* cubic silicon nitride: AM05 (remark: doubtful: it includes the strain energy of another functional's geometry) structural energy difference relative to the P63/m form 69.65 meV per atom